First-principles data

Crystal; Space group; Case; Method; Formation energy [eV/atom]
Fe1 Ga1 Pd2; No. 139; -; r²SCAN; -0.4
Ca1 Cu1 Sb1; No. 129; -; r²SCAN+rVV10; -0.7
Ni2 Pd1 Ta1; No. 11; -; r²SCAN; -0.3
Br1 Hg2 I7 Mo3; No. 2; -; r²SCAN+rVV10; -0.4
SnIrI5; P21; -; r²SCAN; -0.4
Ge8 Hf16 Mo1 O64 Zr7; No. 111; -; r²SCAN; -3.2
As1 Ba2 Li2 P1; No. 59; -; HSE; -1.1
Mg9 Sb2 Te6; No. 164; -; r²SCAN+rVV10; -0.8
1T-GeTe2; P-3m1; -; r²SCAN+rVV10; 0.1
NaW2N3; P63/mmc; -; r²SCAN; -0.7
Cd2 Ge4 Mg1 N8 Zn1; No. 81; -; HSE06+D3; -0.3
Cr1 O6 Zn3; No. 113; -; r²SCAN+rVV10; -1.7
LiZr3NiPt2AlSn2; Imm2; -; GGA-PBEsol; -0.9
F20 Li2 Mo3; No. 147; -; r²SCAN+U+rVV10; -2.6
Hf3GaGe4Te; I-4m2; -; r²SCAN+rVV10; -0.6
B1 O4 Pa1; No. 2; -; r²SCAN+rVV10; -3.3
Al10 Li1 Mg4 Na1 Te20; No. 82; -; r²SCAN+rVV10; -0.7
As1 O1; No. 156; -; r²SCAN+rVV10; -1.0
Br1 Cu1 Hg1 Te1; No. 51; -; HSE06+D3; -0.3
Ac2Al9; I4/mmm; -; r²SCAN; -0.3
In2 N3 Ti4; No. 166; nonmagnetic calculation; r²SCAN; -1.4
kesterite Cu2ZnGeS4; No. 82; -; r²SCAN; -0.6
BaPdAl; P213; -; r²SCAN; -0.6
Lu5 O54 Pb2 Ta17; No. 1; -; r²SCANh; -3.1